{"compound": "W(110) (bare) against a-Si₃N₄ terminated by NH₂ at 4.3 per nm² and NH at 4.3 per nm²", "system": "initial uptake of Mo(C6H6)2 after the inhibitor bis(dimethylamino)dimethylsilane (100 Pa; a full layer wherever it stays), 10 Pa precursor partial pressure", "method": "transition-state theory on optB88-vdW//r2SCAN+rVV10 (no better than guessing on published processes)", "remark": "r2SCAN+rVV10 missed its lab check on sticking probabilities; first steps on ideal surfaces, not a film's selectivity; one patch of a glass that a learned potential made; the limits are for a further step that takes 1 s or no time; the slab has a lower form; this approach missed its lab check on selectivity; uptake on Si3N4 may be too low; uptake on W(110) is rough", "minimum log10 ratio of the uptake rate on W(110) to that on Si₃N₄ at 150 °C": 7.3, "minimum log10 ratio of the uptake rate on W(110) to that on Si₃N₄ at 250 °C": 6.0, "minimum log10 ratio of the uptake rate on W(110) to that on Si₃N₄ at 350 °C": 5.1, "orders of magnitude by which uptake on W(110) is faster than on Si₃N₄ at 150 °C, upper limit": 9.9, "orders of magnitude by which uptake on W(110) is faster than on Si₃N₄ at 250 °C, upper limit": 7.9, "orders of magnitude by which uptake on W(110) is faster than on Si₃N₄ at 350 °C, upper limit": 6.6}